Calculated properties

Be1 Se1 Te1 Zn1 (Pmc21) | r²SCAN+D3(BJ)-ATM (remark: doubtful: it includes the strain energy of another functional's geometry) | E_mix (ref. BeZnTe2 and BeZnSe2, both Pmc21) 41.35 meV atom⁻¹